Calculated properties

According to HSE06, Mn on Ga's site in wurtzite GaN (P63mc) (charge +1, spin 3/2, about Cs symmetry) has an integrated spin density summed over all Ga sites of 0.10 electrons, an integrated spin density summed over all Mn sites of 3.11 electrons and an integrated spin density summed over all N sites of -0.21 electrons.

At the PBEsol on HSE06 geometries level, the lithium–vacancy complex (Li_Ga–V_O) in monoclinic Ga2O3 (charge +2, spin 1, on the Ga site with 4 O at a mean 1.84 Å and the O site with 3 Ga at a mean 1.91 Å, about Cs symmetry) shows an integrated spin density summed over all Ga sites of -0.03 electrons, an integrated spin density summed over all Li sites of 0.00 electrons and an integrated spin density summed over all O sites of 2.04 electrons.

At the PBEsol on HSE06 geometries level, the zinc–vacancy complex (Zn_Ga–V_P) in zinc-blende GaP (q = +1, S = 1/2, approximately C_3v symmetry) (remark: this charge is never the stable one) shows an integrated spin density summed over all Ga sites of 0.69 electrons, an integrated spin density summed over all P sites of 0.26 electrons and an integrated spin density summed over all Zn sites of 0.05 electrons.